Simulation summary

α-cristobalite SiO₂(101) at a hydroxyl coverage of 4.9 nm⁻² (one OH per silanol Si), reaction O-H* + BH3 → O-BH2* + H2 (first ligand exchange), in-plane supercell area of 1.63 nm² / HSE06-D3(BJ)//r²SCAN+rVV10 with a CCSD(T) cluster correction (remark: not checked against measurements) / adsorption energy before reaction (negative if bound) -0.82 eV / reaction energy (from the separated reactants to the separated products) -1.32 eV / reaction energy (from the separated reactants to the adsorbed products, before desorption) -1.40 eV / desorption energy of the gaseous product 0.08 eV
germanium (100)-(2×1) surface whose dimers each carry one OH and one H, with OH always on the same side of the row, etch step (*Ge)2(*GeH)Ge(OH) + H2O(g) → (*Ge)(*GeH)Ge(OH)2 + *GeH (H2O breaking the Ge-Ge back bond), reacting Ge with initial Ge–O 1.80 Å and Ge–Ge 2.44, 2.45, 2.52 Å, 2.45 Å bond cleaved, 1.28 nm² supercell / HSE06-D3(BJ)//r²SCAN+rVV10 (remark: not checked against measurements) / adsorption energy before reaction (negative if bound) -0.66 eV / reaction energy (from the separated reactants to the product) 0.36 eV